Calculated properties

DFT (r2SCAN) predicts that the (10-11) facet of rhombohedral SrBa2TeO6 (space group R-3, no. 148) (remark: perhaps lowered by a distortion) has a surface energy γ of 1.08 J/m^2.
DFT (r2SCAN) predicts that the (201) facet of tetragonal TcZr2Si2 (space group P4/mbm, no. 127) has a surface energy γ of 2.00 J/m^2.
r2SCAN+rVV10 gives the (010) surface of La5RuPb2 (space group Pbam) a surface energy γ of 0.99 J/m^2.
DFT (r2SCAN) predicts that WAl4 (space group Cm) has a calculated band-gap energy of 0.00 eV.
DFT (r2SCAN) gives monoclinic TaSr2Na3O6 (space group C2/m, no. 12) an electronic contribution to the dielectric constant from r2SCAN of 3.28.
DFT (r2SCAN) gives the (010) facet of orthorhombic Zn2PtTi (space group Cmcm, no. 63) a surface energy γ of 1.23 J/m^2.
DFT (r2SCAN) gives monoclinic La2SiO5 an electronic contribution to the dielectric constant from r2SCAN of 3.63.
DFT (r2SCAN) gives hexagonal AlRu3Gd2 (space group P6_3/mmc, no. 194) a shear modulus G of 40 GPa and an elastic modulus (E) of 110 GPa.
DFT (r2SCAN) predicts that S at an interstitial site (S_i) in cubic Co (space group Fm-3m, no. 225) has a binding energy of a single interstitial S atom of -2.91 eV, a volume change on inserting one S atom of 16.5 Å3 and a change in total magnetization of the cell upon insertion of one S atom of -2.39 μ_B.
hybrid DFT (HSE06) predicts that tetragonal Sc2Ba3O6 (space group I4/mmm, no. 139) has a calculated band-gap energy of 3.43 eV.
r2SCAN+rVV10 predicts that the (301) facet of cubic Pb2Rb2Te3 (space group I2_13, no. 199) (remark: perhaps lowered by a distortion) has a surface energy γ of 0.33 J/m^2.
DFT (r2SCAN) gives YMoN3 (space group C2/c) a lowest formation energy of an A_B + B_A antisite defect pair of 3.71 eV.
DFT (r2SCAN) predicts that orthorhombic ordered Sn0.875Si0.125O2 (space group Immm, no. 71) has a formation energy per atom of -1.94 eV/atom.
r2SCAN+rVV10 gives trigonal Bi2Se (space group P-3m1, no. 164) a D_calc of 8.65 g/cm^3, a decomposition energy (negative if stable) of 7 meV/atom, a cohesive energy of the solid of 2.81 eV/atom and a DOS at the Fermi level of 0.05 per eV per atom.
DFT (r2SCAN) gives LuPtGa5 (space group P4/mmm) a shear modulus G of 40 GPa and an elastic modulus (E) of 105 GPa.
DFT (r2SCAN) predicts that cubic WGe (space group P2_13, no. 198) has a cell volume per atom of 15.3 Å^3/atom.